According to HISS, an O vacancy with added H near the interface of amorphous Al2O3 on amorphous SiO2 (1.2 Å into the amorphous Al2O3 from interface 2) (remark: one site in one model; a metastable level in HSE06; the passivant doesn't stay bonded at the defect; includes a wider rearrangement of the stack; the same calculation in HSE06 missed its lab check) has an ε(+2/+1) − E_VBM, a-Al₂O₃ of 2.14 eV.